According to DFT (LDA), a neutral S vacancy (next to 1 Pt and 2 Sn) in TiSn2PtS8 (space group P2/m) (24-atom cell) has a density of states within about 0.4 eV of the Fermi energy of 0.253 states/eV per atom.
At the DFT-PBEsol level, PbFe2SnO6 (space group Pmn2_1) (remark: not the ground state) shows a density of states within about 0.4 eV of the Fermi energy of 0.568 states/eV per atom, a spin polarization near the Fermi level of -54.08 % and a max. atomic spin moment ms of 2.942 μ_B.